First-principles data

Task: estimate the PBEsol result for Cd2HgSe4Zn (space group R3m).
Answer: shear modulus (Hill average) 16.81 GPa, Young's modulus (Hill average) 45.67 GPa, elastic constant C11 78.58 GPa, elastic constant C12 40.61 GPa, elastic constant C13 38.52 GPa and elastic constant C33 91.95 GPa

Q: What does PBEsol give for Al3Nb2Pt (space group Cmmm) (+2% biaxial strain in the (001) plane)?
A: The lowest optical phonon at the zone centre (negative if imaginary) is 62.74 cm⁻¹.

Q: What does rVV10 give for Al2CuPt (space group I4/mmm) (remark: without LO-TO splitting)?
A: The highest zone-center phonon frequency is 278 cm⁻¹.

Q: What does vdW-DF give for Mg2SeTe (space group I-42d) (at 4.5 GPa)?
A: The volume is 28.9 Å³ per atom.

Task: estimate the HSEsol+SOC result for CuAu-ordered copper aluminum diselenide (space group P-4m2).
Answer: calculated smallest direct gap 1.976 eV
In experiments on CuAlSe2 (chalcopyrite, I-42d), the band gap is 2.67 eV.

Q: What does r2SCAN give for BaGaGe (space group P-6m2)?
A: The resistivity times mean free path, ρλ (in the basal plane) is 16.36 10⁻¹⁶ Ω m² and the resistivity times mean free path, ρλ (along c) is 49.20 10⁻¹⁶ Ω m².

Task: estimate the PBEsol result for AsCsP2Zn4 (space group P4/mmm) (remark: without LO-TO splitting).
Answer: highest zone-center phonon frequency 311 cm⁻¹

Task: estimate the r2SCAN result for CdYAsSe (space group R3m).
Answer: lattice constant a 4.472 Å, lattice constant c 21.84 Å, density 4.679 g/cm³ and mean distance to the nearest neighbour 2.678 Å